DFT results

crystal; space group; system; method; remark; result
HfO2; Pca21; Sc on Hf's site next to Zr on Hf's site, charge 0, spin 1/2, about C1 symmetry, nucleus: O with 3 Hf at 2.02 to 2.21 Å, 2.59 Å from the atom with the most spin; r²SCAN on HSE06 geometries; "the electron may be partly the host's own; in a test radical the isotropic part was over 25% off the all-electron value"; "isotropic ¹⁷O hyperfine coupling a -17.3 MHz; axial ¹⁷O hyperfine coupling b (A∥ = a + 2b) -16.9 MHz"
rutile (titanium dioxide); -; Ru_Ti, charge +1, spin 3/2, about D2h symmetry, nucleus: O with 1 Ru at 1.93 Å and 2 Ti at 2.00 to 2.02 Å, 1.93 Å from the atom with the most spin, mean of 4 alike; DD-PBE0 on HSE06 geometries; -; "isotropic ¹⁷O hyperfine coupling a -2.64 MHz; axial ¹⁷O hyperfine coupling b (A∥ = a + 2b) 4.89 MHz; quadrupole coupling eQVzz/h of ¹⁷O -3.34 MHz; net spin on the atom (in its Voronoi cell) 0.164 electrons"
ordered Hf0.5Zr0.5O2; Pc; W_Hf-Al_Zr pair, polar orthorhombic phase, Hf and Zr in alternate (001) planes, charge +2, spin 1/2, about C1 symmetry, nucleus: O with 1 Al at 1.99 Å, 1 Zr at 2.06 Å and 1 Hf at 2.16 Å, 2.35 Å from the atom with the most spin; PBEsol on HSE06 geometries; -; "isotropic ¹⁷O hyperfine coupling a -28.7 MHz; axial ¹⁷O hyperfine coupling b (A∥ = a + 2b) -38.6 MHz; quadrupole coupling eQVzz/h of ¹⁷O -3.21 MHz; net spin on the atom (in its Voronoi cell) 0.248 electrons"
monoclinic ZrO2; P21/c; Mg on Zr's site next to N on O's site, charge 0, spin 1/2, on the O site with 3 Zr at a mean 2.09 Å, about C1 symmetry, nucleus: O with 1 N at 1.37 Å, 1 Mg at 2.16 Å and 1 Zr at 2.22 Å, 1.37 Å from the atom with the most spin; DFT-HSE06; -; "isotropic ¹⁷O hyperfine coupling a -18.8 MHz; axial ¹⁷O hyperfine coupling b (A∥ = a + 2b) -33.6 MHz; quadrupole coupling eQVzz/h of ¹⁷O -12.2 MHz; field-gradient asymmetry η 0.80; net spin on the atom (in its Voronoi cell) 0.184 electrons; net s spin on the atom (in its PAW sphere) 0.003 electrons"
α-Al2O3; R-3c; Cl on O's site next to Ge on Al's site, charge -1, spin 1/2, about C1 symmetry, nucleus: O with 3 Al at 1.78 to 1.88 Å, 2.84 Å from the atom with the most spin; r²SCAN on HSE06 geometries; in a test radical the isotropic part was over 25% off the all-electron value; "isotropic ¹⁷O hyperfine coupling a -24.4 MHz; axial ¹⁷O hyperfine coupling b (A∥ = a + 2b) -4.20 MHz"
magnesium oxide (MgO); -; V_Mg-Sc_Mg pair, charge +2, spin 3/2, about C2v symmetry, nucleus: O with 6 Mg at 2.08 to 2.13 Å, 2.95 Å from the atom with the most spin, mean of 4 alike; DFT-HSE06; -; "isotropic ¹⁷O hyperfine coupling a -0.39 MHz; axial ¹⁷O hyperfine coupling b (A∥ = a + 2b) -1.40 MHz; quadrupole coupling eQVzz/h of ¹⁷O -0.54 MHz; field-gradient asymmetry η 0.67; net spin on the atom (in its Voronoi cell) 0.022 electrons; net p spin on the atom (in its PAW sphere) 0.021 electrons"
bixbyite indium oxide; Ia-3; Ru_In, charge +1, spin 1, on the In site with 6 O at a mean 2.18 Å, about Ci symmetry, nucleus: O with 1 Ru at 2.05 Å and 3 In at 2.19 to 2.25 Å, 2.05 Å from the atom with the most spin, mean of 2 alike; r²SCAN on HSE06 geometries; in a test radical the isotropic part was over 25% off the all-electron value; "isotropic ¹⁷O hyperfine coupling a -1.69 MHz; axial ¹⁷O hyperfine coupling b (A∥ = a + 2b) -2.70 MHz"
cubic yttrium oxide; Ia-3; V_Y-N_O pair, charge -1, spin 1/2, on the Y site with 6 O at a mean 2.28 Å, about C1 symmetry, nucleus: O with 1 N at 1.38 Å and 2 Y at 2.37 to 2.44 Å, 1.38 Å from the atom with the most spin; r²SCAN on HSE06 geometries; "this charge is never the stable one; in a test radical the isotropic part was over 25% off the all-electron value"; "isotropic ¹⁷O hyperfine coupling a -38.4 MHz; axial ¹⁷O hyperfine coupling b (A∥ = a + 2b) -36.6 MHz"
zinc oxide (ZnO); -; Ga_Zn-Ag_Zn pair, charge +1, spin 1/2, about C1 symmetry, nucleus: O with 3 Zn at 1.97 to 1.99 Å and 1 Ag at 2.15 Å, 2.15 Å from the atom with the most spin; r²SCAN on HSE06 geometries; in a test radical the isotropic part was over 25% off the all-electron value; "isotropic ¹⁷O hyperfine coupling a -53.5 MHz; axial ¹⁷O hyperfine coupling b (A∥ = a + 2b) -32.5 MHz"
zircon (ZrSiO4); -; H_i-Y_Zr pair, charge -1, spin 1/2, about C1 symmetry, nucleus: O with 1 Si at 1.61 Å and 2 Zr at 2.16 to 2.20 Å, 2.16 Å from the atom with the most spin; DD-PBE0 on HSE06 geometries; this charge is never the stable one; "isotropic ¹⁷O hyperfine coupling a 5.30 MHz; axial ¹⁷O hyperfine coupling b (A∥ = a + 2b) -2.14 MHz; net spin on the atom (in its Voronoi cell) 0.042 electrons"
α-quartz SiO2; P3221; Zr on Si's site next to interstitial Na, charge 0, spin 1/2, about C1 symmetry, nucleus: O with 1 Si at 1.58 Å, 1 Zr at 2.06 Å and 1 Na at 2.14 Å, 2.06 Å from the atom with the most spin; DD-PBE0 on HSE06 geometries; this charge is never the stable one; "isotropic ¹⁷O hyperfine coupling a -6.50 MHz; axial ¹⁷O hyperfine coupling b (A∥ = a + 2b) -3.20 MHz; quadrupole coupling eQVzz/h of ¹⁷O -3.57 MHz; net spin on the atom (in its Voronoi cell) 0.047 electrons"
zircon-type hafnium silicate; -; Co_Hf, charge +1, spin 3, about C1 symmetry, nucleus: O with 1 Si at 1.63 Å, 1 Co at 1.97 Å and 1 Hf at 2.25 Å, 1.97 Å from the atom with the most spin; r²SCAN on HSE06 geometries; "a lower, rearranged state exists; the ground state is unsure; in a test radical the isotropic part was over 25% off the all-electron value"; "isotropic ¹⁷O hyperfine coupling a -14.0 MHz; axial ¹⁷O hyperfine coupling b (A∥ = a + 2b) 2.36 MHz"